Computed values

r2SCAN+rVV10 predicts that Cu2CSe3 (space group Cmc21) has a density ρ of 5.66 g/cm³, an E_hull (compound itself excluded from the hull) of 383 meV/atom, an atomisation energy per atom of 3.77 eV per atom and an electronic DOS g(EF) of 0.11 per eV per atom.
DFT (r2SCAN) gives AlB8 (space group Pm) (remark: the magnetic order is undecided) a maximum local magnetic moment of 0.11 μB, a net magnetization of 0.02 T and an abs((N_↑ − N_↓)/(N_↑ + N_↓)) at EF of 16 %.
DFT (r2SCAN) gives PtZr4Si4 (space group No. 14) a modulus of rigidity (G) of 69 GPa and an elastic modulus of 179 GPa.
diffusion Monte Carlo on cohesion (with LDA's fixed nodes) predicts that Cs2SrTe2 (space group Ibam) has a DMC cohesive energy of 3.06 eV per atom.